Sc6Ni16Ge7 (Fm-3m) by r2SCAN meta-GGA => shear modulus G 77 GPa, Young's modulus 199 GPa
Nb3Cr3N (niobium chromium nitride) (No. 227), (311) surface, without spin polarization by DFT (PBEsol) => surface formation energy 3.20 J/m2
Nb-Os-Pd compound Nb6OsPd (No. 200), (312) surface by r2SCAN meta-GGA => work function 3.91 eV
NiRh2InB (nickel rhodium indium boride) (No. 123) by r2SCAN meta-GGA => crystallographic density Dx 9.87 g/cm3, signed distance to the hull of all other phases (positive above) 5 meV/atom, cohesion energy 5.23 eV/atom, DOS at EF 0.11 per eV per atom
BaMgNi2 (Pmma) by r2SCAN meta-GGA => formation energy 0.04 eV/atom
scheelite-type LaAsO4, (114) surface by r2SCAN meta-GGA => surface formation energy 0.99 J/m2
Ti3GeO8 (P2/m) by HSE06 hybrid DFT => magnetization M 0.00 Bohr magnetons per atom
Mg2In (P-62m) by r2SCAN meta-GGA => crystallographic density Dx 4.02 g/cm3, signed distance to the hull of all other phases (positive above) -7 meV/atom, cohesion energy 2.07 eV/atom, DOS at EF 0.32 per eV per atom
BaPb3Te4 (barium lead telluride) (No. 65), neutral Pb vacancy by r²SCAN+rVV10 => ΔM_tot per vacancy 0.00 μB
ScTaOs2 (Fm-3m), (211) surface by r2SCAN meta-GGA => surface formation energy 3.18 J/m2
Hf7N8 (hafnium nitride) (No. 2) by r2SCAN meta-GGA => volume 12.2 Å^3/atom
ilmenite-type CdGeO3 by r2SCAN meta-GGA => formation energy -1.63 eV/atom
La2NI2 (No. 166), (11-23) surface by r²SCAN+rVV10 => work function 3.40 eV
TlAgZn2S4 (thallium silver zinc sulfide) (No. 121), (110) surface by r2SCAN meta-GGA => surface formation energy 0.43 J/m2
LuTe3 (lutetium telluride) (No. 63), (010) surface by r²SCAN+rVV10 => surface formation energy 0.19 J/m2
Hg3ZnSe4 (I-42m), interstitial Co by r²SCAN+rVV10 => binding energy of a single interstitial Co atom -1.74 eV, V(host + one Co atom) − V(host) 15.0 Å3, change in total cell magnetisation on addition of one cobalt atom 1.96 μB